First-principles data

Task: estimate the rVV10 result for hexagonal FeBN<sub>2</sub> in P-6m2, hexagonal.
Answer: density of states at the Fermi level 0.411 states/eV per atom and mean Fermi velocity 3.273 10⁵ m/s

Q: What does LDA give for monoclinic RuNiGe<sub>2</sub> in P2<sub>1</sub>, monoclinic (P = 12 GPa)?
A: The density of states at the Fermi level is 0.149 states/eV per atom.